crystal; space group; case; method; remark; result
RhAu4; I4/m; (101) surface, 10.2 Å film; r²SCAN+SOC; doubtful; electronic density of states near the Fermi level (within about 0.2 eV) 0.744 states/eV per atom
ScAu5; P-62m; (10-10) surface, 17.3 Å film; r2SCAN; -; electronic density of states near the Fermi level (within about 0.2 eV) 0.474 states/eV per atom
PdTeI; #131; (001) surface plane, 8.4 Å film; r²SCAN+SOC; -; electronic density of states near the Fermi level (within about 0.2 eV) 0.518 states/eV per atom
La2Rh2Au; Cmmm; -; BLYP; -; electronic density of states near the Fermi level (within about 0.2 eV) 0.651 states/eV per atom
Ca3PdZn8; #12; (100) surface plane, 4.4 Å film; r2SCAN; -; electronic density of states near the Fermi level (within about 0.2 eV) 0.555 states/eV per atom
VGe; #198; (001) surface plane, 9.6 Å film; WC; -; electronic density of states near the Fermi level (within about 0.2 eV) 0.600 states/eV per atom
VPtGa; I4mm; (110) surface, 3.9 Å film; HSEsol; -; electronic density of states near the Fermi level (within about 0.2 eV) 0.654 states/eV per atom
YZrZn2; -; (110) slab, about 7 Å thick (on the ordered crystal's own axes), with La for the outermost Y; r2SCAN; -; electronic density of states near the Fermi level (within about 0.2 eV) 0.952 states/eV per atom
YSc2CuAl3Ge2; Amm2; -; OFR2; -; electronic density of states near the Fermi level (within about 0.2 eV) 0.472 states/eV per atom
Pt4Ni; #87; (110) surface plane, 8.6 Å film; BEEF-vdW; -; "electronic density of states near the Fermi level (within about 0.2 eV) 1.776 states/eV per atom; spin polarisation of the electronic states near the Fermi level -19.55 %; maximum local spin moment 0.723 Bohr magnetons"
WPd3; #59; (100) surface plane, 6.8 Å film; HSE06; -; electronic density of states near the Fermi level (within about 0.2 eV) 0.669 states/eV per atom
Hf2Pd3Ag; #99; -; HSE06; -; electronic density of states near the Fermi level (within about 0.2 eV) 0.277 states/eV per atom
InBi; #187; (11-20) surface plane, 8.6 Å film; r2SCAN; doubtful; electronic density of states near the Fermi level (within about 0.2 eV) 0.486 states/eV per atom
VIrAl2; #225; (110) surface plane, 8.5 Å film; LDA; -; "electronic density of states near the Fermi level (within about 0.2 eV) 0.821 states/eV per atom; spin polarisation of the electronic states near the Fermi level 50.98 %; maximum local spin moment 1.913 Bohr magnetons"
CrB-type VB; #63; (100) surface plane, 7.5 Å film; HSE06; -; electronic density of states near the Fermi level (within about 0.2 eV) 0.429 states/eV per atom
Sc5GeS4; #87; (110) surface plane, 11.7 Å film; r²SCAN-L; -; electronic density of states near the Fermi level (within about 0.2 eV) 0.536 states/eV per atom
NbRu5Si4; #123; (110) surface plane, 6.2 Å film; r2SCAN; doubtful; electronic density of states near the Fermi level (within about 0.2 eV) 0.429 states/eV per atom
PdAl3; #62; (100) surface plane, 10.1 Å film; LDA; doubtful: the cells may differ in a second way, such as a distortion that only some of them made, so their differences needn't come from the stated change; electronic density of states near the Fermi level (within about 0.2 eV) 0.334 states/eV per atom
CoPdSb2; P-3m1; -; r2SCAN; -; "electronic density of states near the Fermi level (within about 0.2 eV) 0.571 states/eV per atom; mean Fermi velocity ⟨vF⟩ 5.321 10⁵ m/s"
Sc2MoSi2; #127; (100) surface plane, 13.3 Å film; MS1; -; electronic density of states near the Fermi level (within about 0.2 eV) 0.677 states/eV per atom
CoNiCu2; #166; -; HISS; doubtful: the cells may be in different spin or electronic states, so their differences needn't come from the stated change; "electronic density of states near the Fermi level (within about 0.2 eV) 0.233 states/eV per atom; spin polarisation of the electronic states near the Fermi level -18.07 %; maximum local spin moment 2.084 Bohr magnetons"
IrB; -; (100) slab, about 8 Å thick, with Rh for the outermost Ir; PBEsol; -; electronic density of states near the Fermi level (within about 0.2 eV) 0.551 states/eV per atom
PdAl; -; (110) slab, about 10 Å thick, with In for the outermost Al; BLYP; doubtful; electronic density of states near the Fermi level (within about 0.2 eV) 0.400 states/eV per atom
NiCuAl3; R3m; -; LDA; -; electronic density of states near the Fermi level (within about 0.2 eV) 0.383 states/eV per atom